Calculated properties

We ran HISS on a Ge dangling bond (backed by two Si and one Ge) with added H near the interface of SiO2 on relaxed Si0.75Ge0.25(001) (0.9 Å into the Si0.75Ge0.25 from interface 1) (remark: one site in one model; a lower structure may be missing; the same calculation in HSE06 missed its lab check) and found that its final-minus-initial energy of the passivation reaction, exchanging atoms with molecular H2, at EF = Ev + Eg/2 of Si0.75Ge0.25 is -1.08 eV. We ran harmonic transition-state theory on rev-vdW-DF2 on Mo(NH3)Cl4* → Mo(NH3)Cl3* + Cl* on the Mo/N-terminated β-Mo2N(001) surface (remark: this method missed its lab check on barriers) and found that its log10(kf/s⁻¹) at 200 °C is 8.3, its log10(kf/s⁻¹) at 300 °C is 9.1, its log10(kf/s⁻¹) at 400 °C is 9.7 and its common logarithm of the rate constant of the back reaction in s⁻¹ per site, at 300 °C and unit coverages is 7.7. We ran r²SCAN+rVV10//rev-vdW-DF2 on loss of a C atom from CNH* to the Ru(10-11) surface, leaving NH* + C* (remark: not checked against measurements) and found that its reaction energy relative to isolated adsorbed species, without coadsorbate interactions is -1.33 eV. We ran RPBE//r²SCAN+rVV10 on the reaction Zr(acac)* + 3 F* → Zr vacancy + ZrF3(acac)(g) at a top Zr atom (originally bonded to 6 F) on β-ZrF4(-111) slab (1.80 nm² cell) (remark: not checked against measurements) and found that its energy required for desorption of the etch product is 0.36 eV. We ran HSE06-D3//r²SCAN+rVV10 on MoO2Cl2 adsorbed on a free monolayer of MoS2, with one top S in 16 missing (coverage 0.72 per nm², reacted: split into MoOCl2 (on S) and O (on Mo), 1 Mo-O bond opened) (remark: not checked against measurements; other products may be lower) and found that its adsorption energy of the reacted state relative to the gas-phase molecule (negative if exothermic) is -1.93 eV. When interstitial Fe (Fe_{i}) in IGZO (P2/m) (with its cations ordered, in the lowest form on its migration path) is calculated with HSE06 (remark: a rival form or path lies close; not checked against measurements), the V_rel (q = +2, EF = VBM) is 22.1 Å^3 and the relaxation volume ΔV_rel of the +2 charge state, Fermi energy at the conduction band edge is 29.5 Å^3. We ran r²SCAN+rVV10 on a freestanding (111)-oriented ZrO2 thin film 5 cation layers thick, cut from the ferroelectric orthorhombic Pca2_1 phase (polar axis c, with 1 × (O replaced by 2 F) on each face per 46 Å² cell) (remark: not checked against measurements) and found that its energy of the parent bulk crystal relative to the bulk monoclinic (P21/c) phase is 34.8 meV per cation. We ran r²SCAN-D4//ωB97X-D3(BJ) on the gas-phase dissociative electron attachment e⁻ + Ir(NMe2)3 → Ir(NMe2)2⁻ + NMe2 (remark: not checked against measurements) and found that its Eth (thermochemical, 0 K) is 1.95 eV.